Within r²SCAN+U+rVV10, cesium nickel iridium bromide (CsNiIrBr6) (P312, #149) is found to have a site moments (Ni) of 1.64 μB and a site moments (Br) of 0.04 μB.
Within r2SCAN meta-GGA, PaCm4O10 (I4/mmm) is found to have a site moments (Pa) of 0.04 μB.
BaCaZn2 (Amm2) was studied in r2SCAN meta-GGA, where its site moments (Ba) equals 0.05 μB and its site moments (Ca) equals 0.03 μB.
Within r2SCAN meta-GGA, intermetallic ScHfCu2 (P4/mmm, #123) is found to have a site moments (Hf) of 0.16 μB and a site moments (Cu) of 0.03 μB.
intermetallic Rh2MnAl (P4/mmm, #123) was studied in r2SCAN meta-GGA, where its site moments (Rh) equals 0.33 μB, its site moments (Mn) equals 3.79 μB and its site moments (Al) equals -0.06 μB.
LiWP2O7 (P2_1, #4) was studied in r²SCAN+U, where its site moments (W) equals 1.52 μB.
Within r2SCAN meta-GGA, europium cobalt hydride (Eu3Co2H12) (P-3m1, #164) is found to have a site moments (Co) of 0.14 μB.
Within r2SCAN meta-GGA, intermetallic Fe2Pd6Al (Fmmm, #69) is found to have a site moments (Fe) of 3.43 μB.